Computed values

r2SCAN ΔSCF on r2SCAN+rVV10 geometries predicts that an F atom (bonded to C; one of 6 alike) of intact adsorbed octafluorocyclobutane on monoclinic HfO₂(-111) hydroxylated to 2.3 bridged and 2.3 terminal OH groups/nm² (coverage = 0.76/nm2) (remark: its lab check passed, but had no case like this) has a F 1s BE (vs. E_vac of the adsorbate-free surface, one-point calibration to experiment) of 694.31 eV.
PBEsol ΔSCF on r2SCAN+rVV10 geometries gives an F atom (bonded to 3 Ru of the surface; accepting an H bond from F) of reacted F2 (split into HF (with H from the slab, with no bond to the surface) and F (on Ru)) on Ru(0001) surface with a monolayer of hydrogen adsorbed at fcc hollow sites (coverage = 0.99/nm2) (remark: its lab check passed, but had no case like this; other products may be lower) a BE(F 1s) relative to the Fermi edge with single-line experimental calibration of 683.31 eV.
r2SCAN ΔSCF on r2SCAN+rVV10 geometries gives an F atom (bonded to Cl; one of 2 alike) of intact adsorbed ClF3 on amorphous Al₂O₃ bearing 7.2 OH groups per square nanometer (coverage = 0.90/nm2) (remark: its lab check passed, but had no case like this; one small patch, and a learned potential made the glass; the surface is metastable, as it has a lower form; at best metastable, as a reacted form is lower; less sure, as electrons probably drifted into a level that the hole pulls down) a F 1s BE (vs. E_vac of the adsorbate-free surface, one-point calibration to experiment) of 690.78 eV.
r2SCAN ΔSCF on r2SCAN+rVV10 geometries predicts that an F atom (in F3Si; bonded to Si, and to W of the surface; one of 2 alike) of reacted SiF4 (split into F3Si (on W) and F (on W)) on bare W(110) slab (coverage = 0.88/nm2) (remark: its lab check passed, but had no case like this; other products may be lower) has a BE(F 1s) relative to the Fermi edge with single-line experimental calibration of 685.80 eV.
RPBE ΔSCF on r2SCAN+rVV10 geometries gives an F atom (bonded to Ti of the surface; accepting an H bond from O) of reacted NF3 (split into F2N (on Ti) and F (on Ti)) on (111) face of TiN with a full O adlayer, one-third H-capped, occupying the positions of the missing next N layer (coverage = 1.08/nm2) (remark: its lab check passed, but had no case like this; an idealized termination; other products may be lower) a BE(F 1s) relative to the Fermi edge with single-line experimental calibration of 684.45 eV.
r2SCAN ΔSCF on r2SCAN+rVV10 geometries predicts that an F atom (in C4F5; bonded to C; one of 5 alike) of reacted hexafluorobutadiene (split into C4F5 (on Co and Si) and F (on Si)) on bare CoSi2(111), ending in a Si-Co-Si trilayer (coverage 0.91 per nm²) (remark: its lab check passed, but had no case like this; other products may be lower) has a BE(F 1s) relative to the Fermi edge with single-line experimental calibration of 685.28 eV.
PBEsol ΔSCF on r2SCAN+rVV10 geometries predicts that an F atom (bonded to Mo; F-Mo 1.85 Å) of intact adsorbed MoF6 on bare Rh(111) slab (coverage = 1.01/nm2) (remark: its lab check passed, but had no case like this) has a BE(F 1s) relative to the Fermi edge with single-line experimental calibration of 683.48 eV.
PBEsol ΔSCF on r2SCAN+rVV10 geometries predicts that a surface F atom (bonded to Si; level with the surface's top heavy atom; one of 9 alike) of β-Si3N4(0001) with 6.0 F and 6.0 NH per nm² (remark: its lab check passed, but had no case like this) has a F 1s core ionization energy (vacuum-level reference, calibrated using one measured peak) of 691.75 eV.